Calculated properties

Be6NiZn (R-3m, rhombohedral) / HSE06 / density of electronic states g(E) within roughly 0.2 eV on either side of the Fermi level: 0.158 states/eV per atom
Al2AuZr, (001)-oriented film, about 13 Å thick (on the ordered crystal's own axes) / optB88-vdW / density of electronic states g(E) within roughly 0.2 eV on either side of the Fermi level: 0.696 states/eV per atom
AcLaTl2Te2Se2 (P2/m) / HSE06 / mean bond length at the Se site for 6-fold coordination: 3.352 angstrom / mean bond length at the Te site for 6-fold coordination: 3.335 angstrom
Co4PdPt2Mn2 (C2/m) / PBEsol / total magnetic moment per atom: 1.6 μB/atom
Nb2Si2Ti (P4/mbm, tetragonal), (100)-oriented surface, 10.0 Å film / vdW-DF2 / vacuum work function: 4.4 eV
In3La9N2 (P-3m1, trigonal), S substituting for N, 1 in 4 / r2SCAN / density of electronic states g(E) within roughly 0.4 eV on either side of the Fermi level: 0.825 states/eV per atom
Cr5MoP4Zr (Amm2, orthorhombic) / r2SCAN (remark: doubtful: it relaxed to a cell whose proportions differ from the given one's by over 8%) / average volume per atom: 14 Å3/atom
CdTe3Zn2 (Cmc2_1, orthorhombic) / r2SCAN+D3(BJ) / calculated maximum bandgap in the neighbourhood of the Fermi energy: 1.575 eV / calculated energy separation between the highest filled and lowest empty states: 1.575 eV
1T-titanium disulfide, Br substituting for S, 1 in 18 / r2SCAN+D3(BJ) / unit-cell edge length a: 3.413 angstrom / length of lattice vector c: 5.774 angstrom / ⟨d_NN⟩ (dopant site, 3-fold coordination): 2.670 angstrom / ΔV/V (per-atom volumes): 1.928 %
ZrNi3Zn2 (P-3m1) / PBEsol / calculated energy band gap: 0.0 eV
Ga6PSb5 (Pm, monoclinic) / r2SCAN / density of electronic states g(E) within roughly 0.4 eV on either side of the Fermi level: 0.035 states/eV per atom
LaMg9Sc2 (C2/m, monoclinic), neutral Sc vacancy, 36-atom cell / BEEF-vdW / density of electronic states g(E) within roughly 0.4 eV on either side of the Fermi level: 0.876 states/eV per atom
CaY6Se8 (Fm-3m) / HSE06 (remark: doubtful) / density of electronic states g(E) within roughly 0.4 eV on either side of the Fermi level: 0.367 states/eV per atom
Al12CoMn (Amm2, orthorhombic), neutral Al vacancy (next to 9 Al and 2 Mn), 28-atom cell / r2SCAN+rVV10 / density of electronic states g(E) within roughly 0.4 eV on either side of the Fermi level: 0.346 states/eV per atom
Pt7Rh4Ru (P-3m1, trigonal) / HSE06 / elastic constant C33: 427.5 GPa / elastic constant C44: 65.96 GPa / ν_H: 0.385
CaGe2IrMn (I-4m2, tetragonal) / rVV10 / total magnetic moment per atom: 0.5 μB/atom